Computed values

With transition-state theory on ωB97M-V//r2SCAN+rVV10, we obtain for the reaction [C5H13O2Si]* + Mo(CO)6 → [C5H13O2Si]Mo(CO)5* + CO at a full inhibitor layer of trimethoxy(propyl)silane (bound by Si(nPr)(OMe)3 + H* → SiC5H13O2* + CH4O; 2.8 per nm²), less one molecule per cell, on OH-terminated amorphous SiO2 (4.1 OH nm⁻²) (1.45 nm² surface unit cell, gas-phase pressure of 10 Pa) (remark: not checked against measurements; one patch of a glass that a learned potential made; the slab has a lower form; with estimated vibrations) a log10 of the net rate per site in s⁻¹, ignoring competing reactions (150 °C) of -11.3, a log10 of the net rate per site in s⁻¹, ignoring competing reactions (250 °C) of -9.3 and a log10 of the net rate per site in s⁻¹, ignoring competing reactions (350 °C) of -8.0.
Calculations on β-Ga2O3 (C2/m) with Si on 8.33% of the Ga sites (3.2×10²¹ cm⁻³) (periodic array of neutral dopants, site beside 4 O, at the undoped r2SCAN lattice, no spin-orbit coupling) with LAK on r2SCAN geometries (remark: not checked against measurements) yield a number of free electrons per dopant of 1.
Calculations on the gas-phase DEA reaction GeCl3(OAc) + e⁻ → GeCl2(OAc) + Cl⁻ with PBE0-D3(BJ)//ωB97X-D3(BJ) (remark: not checked against measurements) yield a thermochemical threshold energy at 0 K of 0.18 eV.
With harmonic transition-state theory on optB88-vdW//rev-vdW-DF2, we obtain for the reaction Ti(N(CH3)2)2(NH3)Cl* → Ti(N(CH3)2)2(NH3)* + Cl* on N/Ti-terminated TiN(100) (remark: the same calculation in rev-vdW-DF2 missed its lab check on barriers) a log10 of the forward rate constant in s⁻¹ (200 °C) of 5.3, a log10 of the forward rate constant in s⁻¹ (300 °C) of 6.6, a log10 of the forward rate constant in s⁻¹ (400 °C) of 7.6 and a log10 of the backward rate constant in s⁻¹ (300 °C, per site at unit coverages) of 11.9.
With r2SCAN + Boltzmann transport with electron-phonon scattering, we obtain for NaTl-type LiCd (Fd-3m) (remark: this method missed its lab check on Hall coefficients for a constant mean free path) an ordinary weak-field Hall coefficient at 295 K (negative if electron-like) of 1.54 ×10⁻¹⁰ m³/C and a phonon-limited Hall mobility at 295 K of 19 cm²/(V s).
Calculations on the reaction H* + H* → H2(g) (recombinative desorption) at neighbouring atoms of two dimers in one row (Si-H and Si-H) on otherwise clean Si(001)-2×1 with one Sn atom at the nearest like top-layer site not bonded to the site (lateral cell area of 2.36 nm²) with RPBE//r2SCAN+rVV10 (remark: not checked against measurements; a bare dimer is flat rather than buckled in some state) yield a reaction energy (to the separated products) of 1.31 eV and a reaction energy (to the adsorbed products, before desorption) of 1.91 eV.
Calculations on wurtzite AlN with B on 4.17% of the cation sites ((0001) film at 0% biaxial strain, one quasi-random Al46B2N48 cell, lowest unconstrained path found for polarization reversal in 48 formula units) with r2SCAN (remark: not checked against measurements) yield a switching barrier of 84.1 meV per formula unit.
Calculations on the reaction SiH4(g) + H* → SiH3* + H2(g) (exchange with a surface group; the molecule's Si atom gives one of its own H atoms to the leaving group, and takes the surface's) at a surface Si atom on H-covered Si(001)-2×1, strained by −3.0% in its plane (lateral cell area of 2.22 nm²) with ωB97M-V//r2SCAN+rVV10 (remark: not checked against measurements) yield an activation barrier (from the adsorbed state) of 2.50 eV, a transition-state energy (relative to the separated reactants) of 2.31 eV, a reverse barrier (from the adsorbed products) of 2.46 eV and an overall barrier (largest rise from any state to a later one, desorption included) of 2.50 eV.
With r2SCAN, we obtain for Sc at the Σ5 symmetric tilt grain boundary on the (310) plane with [001] tilt axis in fcc Cu (solute coverage of one atom per 0.81 nm²) (remark: only its sign was checked against measurements) a Rice-Wang change in the work of separation per solute atom (negative if embrittling) (solute at its most stable site on either fracture surface) of 0.73 eV and a change in the work of separation per area (solute at its most stable site on either fracture surface) of 0.14 J/m².
With r2SCAN, we obtain for an O atom (bonded to 2 In and 2 Zn; 2.77 Å from the defect) at an O vacancy holding one H (charge -1; as H on metal; the missing O was bonded to 3 In and 1 Zn; nearest metals In at 1.7 Å, Zn at 2.1 Å, In at 2.5 Å, In at 2.6 Å and In at 3.4 Å) in amorphous InGaZnO_x (In/Ga/Zn molar ratio 5/1/3) (remark: such values missed their lab check; a learned potential made the glass; it may ionize in a larger cell; metals trap two of the electrons, and in HSE06 such forms are almost never as stable as charge +1) a quadrupole coupling C_Q of ¹⁷O of -3.55 MHz and a field-gradient asymmetry η of 0.72.
Calculations on gaseous [Sr(NMe2)2]2 with PBE0-D3(BJ) yield a dipole moment of 9.49 D, a HOMO energy of -4.01 eV, a theoretical HOMO-LUMO gap of 2.65 eV, a zero-point energy of 836.8 kJ/mol, a standard entropy at 298 K of 699 J/(mol K) and a harmonic wavenumber of the strongest infrared band of 2867 cm-1.
With HSE06 ΔSCF on r2SCAN geometries, we obtain for an O atom (neighbours In at 2.09 Å (which has 5 O), In at 2.12 Å (6 O), In at 2.17 Å (6 O), In at 2.30 Å (5 O); 2.61 Å from the defect) at interstitial H (charge -1; as H on metal; nearest metals In at 1.9 Å, In at 2.0 Å, In at 2.9 Å, In at 3.1 Å and In at 3.1 Å) in amorphous-phase In2O3 (remark: not checked against measurements; a learned potential made the glass; usually not the lowest form at this charge; without the cell's charged background, about 0.2 eV higher per unit of positive charge) a core-level O 1s binding-energy shift (relative to its element's mean in the defect-free film) of 0.09 eV.